Within DFT-r2SCAN, an O atom (bonded to 3 Ga; 3.62 Å from the defect) at an O vacancy holding one H (charge +1; as H on metal; the missing O was bonded to 3 Ga; nearest metals Ga at 1.6 Å, Ga at 1.9 Å, Ga at 3.0 Å, Ga at 3.2 Å and Ga at 3.6 Å) in amorphous gallium zinc oxide with an atomic Ga:Zn ratio of 5:1 (remark: such values missed their lab check; a learned potential made the glass; includes a lasting rearrangement of the glass) is found to have a ¹⁷O quadrupolar coupling constant C_Q of 5.11 MHz and an EFG asymmetry parameter η of 0.47.
Within DFT-r2SCAN, an O atom (bonded to 4 Zn; 2.23 Å from the defect) at an O vacancy holding two H (charge +2; as one H on metal and a hydroxyl; the missing O was bonded to 4 Zn; nearest metals Zn at 1.9 Å, Zn at 1.9 Å, Zn at 2.3 Å, Zn at 2.9 Å and Zn at 3.1 Å) in amorphous Ga-Zn oxide (Ga:Zn = 1:5) (remark: such values missed their lab check; a learned potential made the glass) is found to have a ¹⁷O quadrupolar coupling constant C_Q of -2.62 MHz and an EFG asymmetry parameter η of 0.74.
An O atom (bonded to 2 Ga and 1 Zn at 1.81 to 1.94 Å) in amorphous gallium zinc oxide with an atomic Ga:Zn ratio of 1:1 (pristine structure from quench run 8) was studied in HSE06 on r²SCAN geometries (remark: such values missed their lab check; a learned potential made the glass), where its ¹⁷O quadrupolar coupling constant C_Q equals 4.53 MHz.
Within DFT-r2SCAN, an O atom (bonded to 1 In, 1 Ga and 1 Zn at 1.83 to 2.08 Å) in amorphous In-Ga-Zn oxide (In:Ga:Zn = 1:2:1) (defect-free, quenched sample 6) (remark: such values missed their lab check; a learned potential made the glass) is found to have a ¹⁷O quadrupolar coupling constant C_Q of 6.19 MHz and an EFG asymmetry parameter η of 0.35.
An O atom (bonded to 3 In; to 4 In without the defect; 2.43 Å from the defect) at an O vacancy holding one H (charge +1; as H on metal; the missing O was bonded to 4 In; nearest metals In at 2.1 Å, In at 2.2 Å, In at 2.4 Å, In at 2.8 Å and Zn at 3.7 Å) in amorphous indium zinc oxide with an atomic In:Zn ratio of 2:1 was studied in DFT-r2SCAN (remark: such values missed their lab check; a learned potential made the glass; the structure isn't a minimum in HSE06), where its ¹⁷O quadrupolar coupling constant C_Q equals 5.12 MHz and its EFG asymmetry parameter η equals 0.48.
Within DFT-r2SCAN, an O atom (bonded to 2 Ga and 1 Zn; 3.09 Å from the defect) at an O vacancy with one H 2.8 Å away (charge -1; as H on metal; the missing O was bonded to 3 Ga; the metals nearest to the vacant site are Ga at 1.5 Å, Ga at 1.6 Å, Ga at 2.5 Å, Zn at 3.3 Å and Zn at 3.7 Å) in amorphous gallium zinc oxide with an atomic Ga:Zn ratio of 1:2 (remark: such values missed their lab check; a learned potential made the glass; metals trap two of the electrons, and in HSE06 such forms are almost never as stable as charge +1; the sign means little, as η is near 1) is found to have a ¹⁷O quadrupolar coupling constant C_Q of 4.76 MHz and an EFG asymmetry parameter η of 0.94.
An O atom (bonded to 1 In and 2 Ga; 2.35 Å from the defect) at an O vacancy (charge 0; the missing O was bonded to 3 Ga; nearest metals Ga at 1.5 Å, Ga at 1.6 Å, Ga at 2.3 Å, In at 3.5 Å and Ga at 3.7 Å) in amorphous indium gallium oxide with an atomic In:Ga ratio of 1:5 was studied in LAK on r²SCAN geometries (remark: such values missed their lab check; a learned potential made the glass), where its ¹⁷O quadrupolar coupling constant C_Q equals 2.50 MHz.
An O atom (bonded to 3 In and 1 Zn; 2.70 Å from the defect) at an O vacancy holding two H (charge 0; as two H on metals; the missing O was bonded to 2 In, 1 Ga and 1 Zn; nearest metals Zn at 2.1 Å, Ga at 2.1 Å, In at 2.2 Å, In at 2.3 Å and In at 3.4 Å) in non-crystalline In–Ga–Zn oxide with [In]:[Ga]:[Zn] = 5:1:3 was studied in LAK on r²SCAN geometries (remark: such values missed their lab check; a learned potential made the glass), where its ¹⁷O quadrupolar coupling constant C_Q equals -3.72 MHz.
An O atom (bonded to 3 In and 1 Ga at 1.89 to 2.24 Å) in amorphous indium gallium oxide with an atomic In:Ga ratio of 3:1 (pristine structure from quench run 8) was studied in DFT-r2SCAN (remark: such values missed their lab check; a learned potential made the glass), where its ¹⁷O quadrupolar coupling constant C_Q equals 1.75 MHz and its EFG asymmetry parameter η equals 0.43.
An O atom (bonded to 2 In and 1 Ga; 2.75 Å from the defect) at an O vacancy (charge 0; the missing O was bonded to 1 In and 2 Ga; nearest metals Ga at 1.8 Å, In at 1.8 Å, Ga at 2.8 Å, Ga at 3.3 Å and Zn at 3.3 Å) in amorphous In-Ga-Zn oxide (In:Ga:Zn = 1:3:2) was studied in LAK on r²SCAN geometries (remark: such values missed their lab check; a learned potential made the glass), where its ¹⁷O quadrupolar coupling constant C_Q equals 5.29 MHz.
Within DFT-r2SCAN, an O atom (bonded to 1 Ga and 2 Zn; to 2 Ga and 2 Zn without the defect; 1.75 Å from the defect) at an O vacancy (charge +2; the missing O was bonded to 2 Ga and 2 Zn; nearest metals Ga at 2.0 Å, Zn at 2.4 Å, Ga at 2.8 Å, Zn at 2.9 Å and Zn at 3.3 Å) in non-crystalline In–Ga–Zn oxide with [In]:[Ga]:[Zn] = 1:4:1 (remark: such values missed their lab check; a learned potential made the glass) is found to have a ¹⁷O quadrupolar coupling constant C_Q of -5.43 MHz and an EFG asymmetry parameter η of 0.79.
Within DFT-r2SCAN, an O atom (bonded to 3 In and 1 Ga; 2.76 Å from the defect) at an O vacancy holding one H (charge -1; as H on metal; the missing O was bonded to 3 In and 1 Ga; nearest metals Ga at 1.7 Å, In at 2.0 Å, In at 2.4 Å, In at 2.7 Å and In at 2.9 Å) in amorphous indium gallium oxide with an atomic In:Ga ratio of 1:1 (remark: such values missed their lab check; a learned potential made the glass; the structure isn't a minimum in HSE06; it may ionize in a larger cell; metals trap two of the electrons, and in HSE06 such forms are almost never as stable as charge +1) is found to have a ¹⁷O quadrupolar coupling constant C_Q of 2.87 MHz and an EFG asymmetry parameter η of 0.58.
Within HSE06 on r²SCAN geometries, an O atom (bonded to 4 In; 3.93 Å from the defect) at interstitial H (charge +1; as a hydroxyl; nearest metals Zn at 2.2 Å, In at 2.6 Å, In at 2.7 Å, In at 2.7 Å and In at 2.9 Å) in amorphous indium zinc oxide with an atomic In:Zn ratio of 1:1 (remark: such values missed their lab check; a learned potential made the glass) is found to have a ¹⁷O quadrupolar coupling constant C_Q of -2.52 MHz.
An O atom (bonded to 4 Zn; 3.82 Å from the defect) at interstitial H (charge -1; as a hydroxyl; nearest metals Zn at 2.3 Å, Zn at 2.5 Å, Zn at 2.5 Å, Zn at 2.5 Å and In at 2.8 Å) in amorphous indium zinc oxide with an atomic In:Zn ratio of 1:5 was studied in HSE06 on r²SCAN geometries (remark: such values missed their lab check; a learned potential made the glass; it may ionize in a larger cell; metals trap two of the electrons, and in HSE06 such forms are almost never as stable as charge +1; includes a lasting rearrangement of the glass), where its ¹⁷O quadrupolar coupling constant C_Q equals -2.07 MHz.
An O atom (bonded to 1 In and 3 Zn; 2.67 Å from the defect) at an O vacancy (charge +2; the missing O was bonded to 2 In and 1 Zn; nearest metals In at 2.1 Å, Zn at 2.2 Å, In at 2.3 Å, Zn at 2.6 Å and Zn at 3.2 Å) in amorphous In-Zn oxide (In:Zn = 1:2) was studied in DFT-r2SCAN (remark: such values missed their lab check; a learned potential made the glass), where its ¹⁷O quadrupolar coupling constant C_Q equals -2.76 MHz and its EFG asymmetry parameter η equals 0.54.
An O atom (bonded to 2 Ga and 1 Zn; 3.53 Å from the defect) at interstitial H (charge -1; as H on metal; nearest metals Ga at 1.7 Å, Zn at 1.8 Å, Ga at 2.7 Å, Ga at 3.1 Å and In at 3.2 Å) in non-crystalline In–Ga–Zn oxide with [In]:[Ga]:[Zn] = 2:3:1 was studied in DFT-r2SCAN (remark: such values missed their lab check; a learned potential made the glass; usually not the lowest form at this charge), where its ¹⁷O quadrupolar coupling constant C_Q equals 4.89 MHz and its EFG asymmetry parameter η equals 0.77.
An O atom (bonded to 1 In and 2 Ga at 1.83 to 2.05 Å) in amorphous indium gallium oxide with an atomic In:Ga ratio of 1:2 (pristine structure from quench run 6) was studied in DFT-r2SCAN (remark: such values missed their lab check; a learned potential made the glass), where its ¹⁷O quadrupolar coupling constant C_Q equals 5.70 MHz and its EFG asymmetry parameter η equals 0.32.
Within HSE06 on r²SCAN geometries, an O atom (bonded to 3 In and 1 Ga at 1.89 to 2.43 Å) in non-crystalline In–Ga–Zn oxide with [In]:[Ga]:[Zn] = 2:1:3 (pristine structure from quench run 4) (remark: such values missed their lab check; a learned potential made the glass) is found to have a ¹⁷O quadrupolar coupling constant C_Q of 3.49 MHz.
An O atom (bonded to 2 In and 2 Ga; to 1 In and 2 Ga without the defect; 2.36 Å from the defect) at an O vacancy holding one H (charge -1; as H on metal; the missing O was bonded to 3 In and 1 Ga; nearest metals In at 1.9 Å, Ga at 2.1 Å, In at 2.1 Å, In at 2.6 Å and In at 3.3 Å) in amorphous indium gallium oxide with an atomic In:Ga ratio of 2:1 was studied in HSE06 on r²SCAN geometries (remark: such values missed their lab check; a learned potential made the glass; the structure isn't a minimum in HSE06; it may ionize in a larger cell; metals trap two of the electrons, and in HSE06 such forms are almost never as stable as charge +1), where its ¹⁷O quadrupolar coupling constant C_Q equals 1.94 MHz.
An O atom (bonded to 2 In and 1 Ga; 2.93 Å from the defect) at an O vacancy holding one H (charge +1; as H on metal; the missing O was bonded to 2 In and 1 Ga; nearest metals In at 1.8 Å, In at 2.2 Å, Ga at 2.8 Å, In at 3.2 Å and In at 3.6 Å) in non-crystalline In–Ga–Zn oxide with [In]:[Ga]:[Zn] = 10:1:1 was studied in HSE06 on r²SCAN geometries (remark: such values missed their lab check; a learned potential made the glass), where its ¹⁷O quadrupolar coupling constant C_Q equals 5.33 MHz.
An O atom (bonded to 2 In and 2 Zn; 2.53 Å from the defect) at an O vacancy holding one H (charge -1; as H on metal; the missing O was bonded to 1 In, 1 Ga and 2 Zn; nearest metals Ga at 1.8 Å, Zn at 1.8 Å, In at 2.4 Å, Zn at 2.4 Å and Ga at 2.6 Å) in amorphous In-Ga-Zn oxide (In:Ga:Zn = 3:2:1) was studied in HSE06 on r²SCAN geometries (remark: such values missed their lab check; a learned potential made the glass; it may ionize in a larger cell; metals trap two of the electrons, and in HSE06 such forms are almost never as stable as charge +1), where its ¹⁷O quadrupolar coupling constant C_Q equals 2.48 MHz.
Within HSE06 on r²SCAN geometries, an O atom (bonded to 4 In; 3.18 Å from the defect) at an O vacancy holding one H (charge +1; as H on metal; the missing O was bonded to 4 In; nearest metals In at 2.2 Å, In at 2.3 Å, In at 2.3 Å, In at 2.6 Å and In at 3.9 Å) in amorphous In2O3 (remark: such values missed their lab check; a learned potential made the glass; the sign means little, as η is near 1) is found to have a ¹⁷O quadrupolar coupling constant C_Q of -3.17 MHz.
An O atom (bonded to 2 Ga and 1 Zn; to 3 Ga without the defect; 3.63 Å from the defect) at interstitial H (charge -1; as a hydroxyl; nearest metals Ga at 2.4 Å, Zn at 2.5 Å, Ga at 2.7 Å, Zn at 2.8 Å and Ga at 2.9 Å) in amorphous gallium zinc oxide with an atomic Ga:Zn ratio of 2:1 was studied in HSE06 on r²SCAN geometries (remark: such values missed their lab check; a learned potential made the glass; metals trap two of the electrons; includes a lasting rearrangement of the glass), where its ¹⁷O quadrupolar coupling constant C_Q equals 3.48 MHz.
Within LAK on r²SCAN geometries, an O atom (bonded to 3 Ga; 4.00 Å from the defect) at an O vacancy holding one H (charge -1; as H on metal; the missing O was bonded to 3 Ga; nearest metals Ga at 1.4 Å, Ga at 1.7 Å, Ga at 2.1 Å, Ga at 3.1 Å and Ga at 3.5 Å) in amorphous Ga2O3 (remark: such values missed their lab check; a learned potential made the glass; metals trap two of the electrons) is found to have a ¹⁷O quadrupolar coupling constant C_Q of 5.19 MHz.